DFT results

When As2Se3 (phase not stated) is measured, the electron mass is 0.36 m_e. According to PBE+D3(BJ), As$_{2}$Se$_{3}$ [C2/m] has an effective mass of electrons of 0.21 m0.
At the PBEsol level, LaYTa2O8 [C2] shows an effective mass of electrons of 1.34 m0.
At the r²SCAN+rVV10 level, a two-dimensional structure of SnBiSbTe$_{4}$ [R3m] (2-layer slab) shows an effective mass of electrons of 0.16 m0.
According to PBE, Cs2SnBrClI4 [I4mm] (remark: doubtful: the gap is so narrow that the bands may be inverted) has an effective mass of electrons of 0.29 m0.
According to PBE+D3(BJ), In$_{6}$Se$_{3}$TeS$_{2}$ [Cm] has an effective mass of electrons of 0.09 m0.
At the LDA level, ordered WS$_{1.5}$Te$_{0.5}$ [Pmn2$_{1}$] (remark: doubtful) shows an effective mass of electrons of 0.54 m0.
According to GLLB-SC, P$_{2}$S$_{3}$ [P$\bar{1}$] (remark: doubtful) has an effective mass of electrons of 1.12 m0.
According to PBE+D3(BJ), a two-dimensional structure of Sn$_{5}$ZnO$_{6}$ [Pm] (2-layer slab) has an effective mass of electrons of 0.69 m0.